Simulation summary

Task: estimate the LAK + Boltzmann transport with a constant mean free path result for AuGa2 (Fm-3m) (r2SCAN structure) (remark: not checked against measurements).
Answer: orbital magnetoresistance with the field perpendicular to the current (three-axis average, field × mean free path = 100 T nm) 0.95 %, orbital magnetoresistance with the field perpendicular to the current (three-axis average, field × mean free path = 1000 T nm) 24 %, orbital Δρ∥/ρ0 averaged over three axes at Bℓ = 100 T·nm 0.84 % and orbital Δρ∥/ρ0 averaged over three axes at Bℓ = 1000 T·nm 20 %